Within DFT-r2SCAN, B2 RuAl [Pm-3m] (+1.2% biaxial strain in the (001) plane) is found to have a density of states within about 0.2 eV of the Fermi level of 0.765 states/eV per atom, a mean Fermi velocity of 5.714 10⁵ m/s, an energy relative to the unstrained cell of 3.943 meV/atom and a mean in-plane stress, positive in tension of 4.174 GPa. hunchunite (Au2Pb) (+1.6% (001) biaxial strain, out-of-plane dimension fixed) was studied in DFT-r2SCAN (remark: without LO-TO splitting), where its top optical phonon equals 159 cm⁻¹.